With derived from the RPA on formation and cohesion (on PBEsol's orbitals), we obtain for Cu3N (space group Pm-3m) a RPA-calculated energy of formation per atom of nitrogen of 1.11 eV.
With derived from the RPA on formation and cohesion (on PBEsol's orbitals), we obtain for SrSiN2 (space group I-42d) a RPA-calculated energy of formation per atom of nitrogen of -2.43 eV.
With derived from the RPA on formation and cohesion (on PBEsol's orbitals), we obtain for Li13Cu2N5 (space group P6/mmm) a RPA-calculated energy of formation per atom of nitrogen of -1.57 eV.
Calculations on orthorhombic BeSiN2 (space group Pna21) with derived from the RPA on formation and cohesion (on PBEsol's orbitals) yield a RPA-calculated energy of formation per atom of nitrogen of -2.63 eV.
With derived from the RPA on formation and cohesion (on PBEsol's orbitals), we obtain for Li7Ca2CuN4 (space group Imm2) a RPA-calculated energy of formation per atom of nitrogen of -1.78 eV.
With derived from the RPA on formation and cohesion (on PBEsol's orbitals), we obtain for CaBeVN3 (space group Cc) a RPA-calculated energy of formation per atom of nitrogen of -2.03 eV.
Calculations on Sr2RuN2 (space group I4/mmm) with derived from the RPA on formation and cohesion (on PBEsol's orbitals) yield a RPA-calculated energy of formation per atom of nitrogen of -1.22 eV.
With derived from the RPA on formation and cohesion (on PBEsol's orbitals), we obtain for Li5Ca3MnN6 (space group P2_1/m) a RPA-calculated energy of formation per atom of nitrogen of -1.61 eV.
Calculations on NaLi5B2N4 (space group Cmcm) with derived from the RPA on formation and cohesion (on PBEsol's orbitals) yield a RPA-calculated energy of formation per atom of nitrogen of -2.52 eV.
Calculations on SrCeN2 (space group R-3m) with derived from the RPA on formation and cohesion (on PBEsol's orbitals) yield a RPA-calculated energy of formation per atom of nitrogen of -2.62 eV.
Calculations on Ca3BN3 (space group P4/mmm) with derived from the RPA on formation and cohesion (on PBEsol's orbitals) yield a RPA-calculated energy of formation per atom of nitrogen of -2.65 eV.
With derived from the RPA on formation and cohesion (on PBEsol's orbitals), we obtain for MgSiN2 (space group R-3m) a RPA-calculated energy of formation per atom of nitrogen of -2.03 eV.
Calculations on SrMg2N2 (space group P-3m1) with derived from the RPA on formation and cohesion (on PBEsol's orbitals) yield a RPA-calculated energy of formation per atom of nitrogen of -2.09 eV.
With derived from the RPA on formation and cohesion (on PBEsol's orbitals), we obtain for LiSi2N3 (space group Cmc21) a RPA-calculated energy of formation per atom of nitrogen of -2.43 eV.
Calculations on Mg2VN3 (space group Cmc21) with derived from the RPA on formation and cohesion (on PBEsol's orbitals) yield a RPA-calculated energy of formation per atom of nitrogen of -1.93 eV.